| Compound | Symmetry | Case | Functional | Remark | Calculated band gap [eV] | experimental value |
|---|---|---|---|---|---|---|
| Nb₃W₃Mo₂ | Cmm2 | +3% [100] uniaxial strain | HSE06 | - | 0.00 | - |
| Co₃RuAg₆Cu₆ | Pm | +1% [100] uniaxial strain | r2SCAN | - | 0.00 | - |
| CoAg6Al | P4/mmm | - | SOGGA | - | 0.00 | - |
| PbHg₂SSe₂ | Cmc2₁ | - | HSE06 | - | 2.08 | - |
| Y₆ScGaN₈ | P2/m | - | HSE06 | - | 1.32 | - |
| Ba5AgZn4 | P4/mmm | - | HSE06 | - | 0.00 | - |
| HfAuMn | I4mm | - | LDA | not the ground state | 0.00 | - |
| Mn₆S₄SeTe | Cm | keeping the Cd₆S₄SeTe lattice | HSE06 | - | 1.25 | - |
| NiOF₃ | C2/m | - | HSE06 | - | 0.36 | - |
| Y₃SiN | Cmcm | biaxially strained by +1% in the (001) plane | SG4 | - | 0.00 | - |
| PdNiCu₃ | C2/c | - | HSE12 | - | 0.00 | - |
| V₅Ir | Cmmm | pressure: 2 GPa | r2SCAN | - | 0.00 | - |
| TiSi | Cmmm | +1% [001] uniaxial strain | WC | - | 0.00 | unstrained TiSi (Pnma): band gap 0 eV (metallic, no gap) |
| Cs3AsO2S2 | Imm2 | - | DSH | - | 5.60 | - |
| MgHg₂SSe₂ | P3m1 | - | MS-PBEl | - | 0.00 | - |
| CsGeTaS₅ | P1̄ | biaxially strained by +3.6% in the (001) plane | r2SCAN | - | 1.50 | unstrained CsGeTaS5 (triclinic): band gap 1.99 eV |